Formula	System	Method	Remark	Result
(001)-oriented freestanding β-Ga2O3 (C2/m) film 6 cation layers thick	indices based on a 12.2 × 3.0 × 5.8 Å unit cell, 2×1 supercell, coverage of 2 HF per 37 Å² on each side	r2SCAN+rVV10	not checked against measurements	out-of-plane distance between metal-ion layers 1 and 2, numbered from each free surface and averaged over the two 2.707 Å; out-of-plane distance between metal-ion layers 2 and 3, numbered from each free surface and averaged over the two 2.930 Å; out-of-plane distance between metal-ion layers 3 and 4, numbered from each free surface and averaged over the two 2.711 Å
slab model of the orthorhombic Pca21 Hf0.5Zr0.5O2 (001) surface (free-standing, 6 cation layers)	polar c axis, alternating Hf and Zr planes, 2 HF adsorbed on each surface per 26 Å² cell, surfaces labeled by the as-cut polarization	r2SCAN+rVV10	not checked against measurements; the film left that phase as it relaxed, and what it became depends on the search	interlayer separation Δz between cation planes 1 and 2 (plane 1 at the positive polar surface) 2.796 Å; interlayer separation Δz between cation planes 2 and 3 (plane 1 at the positive polar surface) 2.331 Å; interlayer separation Δz between cation planes 3 and 4 (plane 1 at the positive polar surface) 2.817 Å; interlayer separation Δz between cation planes 4 and 5 (plane 1 at the positive polar surface) 2.332 Å; interlayer separation Δz between cation planes 5 and 6 (plane 1 at the positive polar surface) 2.797 Å
slab model of the orthorhombic Pca21 ZrO2 (110) surface (free-standing, 8 cation layers)	polar axis [001], NH occupying surface O sites at a coverage of 1 per 37 Å² on each face	r2SCAN+rVV10	not checked against measurements	out-of-plane distance between metal-ion layers 1 and 2, numbered from each free surface and averaged over the two 1.357 Å; out-of-plane distance between metal-ion layers 2 and 3, numbered from each free surface and averaged over the two 2.192 Å; out-of-plane distance between metal-ion layers 3 and 4, numbered from each free surface and averaged over the two 1.522 Å; out-of-plane distance between metal-ion layers 4 and 5, numbered from each free surface and averaged over the two 2.111 Å
slab model of the orthorhombic Pca21 HfO2 (111) surface (free-standing, 5 cation layers)	polar axis: c, biaxial strain: +3%, adsorbates per 48 Å² cell: 1 OH⁻ (positive face) + 1 H⁺ (negative face)	r2SCAN+rVV10	not checked against measurements	interlayer separation Δz between cation planes 1 and 2 (plane 1 at the positive polar surface) 2.861 Å; interlayer separation Δz between cation planes 2 and 3 (plane 1 at the positive polar surface) 2.864 Å; interlayer separation Δz between cation planes 3 and 4 (plane 1 at the positive polar surface) 2.869 Å; interlayer separation Δz between cation planes 4 and 5 (plane 1 at the positive polar surface) 2.854 Å